Task: estimate the DFT-PBEsol result for CaMgSb in I4/mmm.
Answer: energy of formation -0.76 eV per atom